According to EAM (force field), AgAl3 (110) in P4/nmm, tetragonal (thickness t = 10.2 Å) has a surface energy σ of 0.97 J m⁻².
At the DFT (PBEsol) level, In3Al2P2As3 in Imm2, orthorhombic shows a computed lowest direct bandgap of 0.668 eV.
According to PET-OMat-S (machine-learned potential), PdAl4Si (11-20) in R-3m, rhombohedral (thickness t = 6.3 Å) has a surface energy σ of 0.95 J m⁻².
At the DFT (PBEsol) level, Sr2ZnGeN in P21/m shows a bulk modulus of 51 GPa.